Simulation summary

HSE06 hybrid DFT run on In2Sb2Se3Te3 in Imm2 (remark: doubtful: it includes the strain energy of another functional's geometry) finished: energy of formation = -0.09 eV per atom
HSE06 hybrid DFT run on LaYO3 in R-3, at 3 GPa finished: computed band gap = 5.55 eV
DFT (PBEsol) run on Ti2WP2 in P4/mbm (remark: without LO-TO splitting) finished: top optical phonon = 409 cm⁻¹
HSE06 hybrid DFT run on In4HgTe3 in Fmmm (remark: doubtful: it includes the strain energy of another functional's geometry) finished: energy relative to the P2/c order = 55.09 meV/atom